{"formula": "orthorhombic BeCN₂", "sg": "Cmc2₁, No. 36", "case": "temperature: 300", "xc": "Boltzmann equation in r2SCAN", "mean lattice thermal conductivity at 300 K by the Boltzmann equation in r2SCAN [W/(m K)]": 89.26, "lattice thermal conductivity in its worst direction at 300 K by the Boltzmann equation in r2SCAN [W/(m K)]": 54.97, "ratio of the best direction's lattice thermal conductivity to the worst's at 300 K by the Boltzmann equation in r2SCAN": 2.55, "mean width of the phonons, as a share of their frequency, at 300 K by the Boltzmann equation in r2SCAN [%]": 0.58, "share of the lattice thermal conductivity that is tunnelling between modes at 300 K by the Boltzmann equation in r2SCAN [%]": 0.27}
{"formula": "orthorhombic Y₁₂Fe₅Pb", "sg": "Immm, No. 71", "case": "temperature: 300", "xc": "Boltzmann equation in r2SCAN", "remark": "without scattering by electrons or spins; metallic, and in good metals electrons carry most of the heat; the lattice part leaves out scattering by electrons, so may be too high", "mean lattice thermal conductivity at 300 K by the Boltzmann equation in r2SCAN [W/(m K)]": 2.18, "lattice thermal conductivity in its worst direction at 300 K by the Boltzmann equation in r2SCAN [W/(m K)]": 1.95, "ratio of the best direction's lattice thermal conductivity to the worst's at 300 K by the Boltzmann equation in r2SCAN": 1.21}
{"formula": "hexagonal CsVF₃", "sg": "P6₃/mmc, No. 194", "case": "temperature: 300", "xc": "Boltzmann equation in r2SCAN", "remark": "without scattering by spins", "mean lattice thermal conductivity at 300 K by the Boltzmann equation in r2SCAN [W/(m K)]": 2.18, "lattice thermal conductivity in its worst direction at 300 K by the Boltzmann equation in r2SCAN [W/(m K)]": 0.73}
{"formula": "orthorhombic K₂TiO₂S", "sg": "Cmcm, No. 63", "case": "temperature: 300", "xc": "Boltzmann equation in r2SCAN+rVV10", "mean lattice thermal conductivity at 300 K by the Boltzmann equation in r2SCAN [W/(m K)]": 2.69, "lattice thermal conductivity in its worst direction at 300 K by the Boltzmann equation in r2SCAN [W/(m K)]": 0.77, "ratio of the best direction's lattice thermal conductivity to the worst's at 300 K by the Boltzmann equation in r2SCAN": 8.32, "mean width of the phonons, as a share of their frequency, at 300 K by the Boltzmann equation in r2SCAN [%]": 5.60, "share of the lattice thermal conductivity that is tunnelling between modes at 300 K by the Boltzmann equation in r2SCAN [%]": 16.00}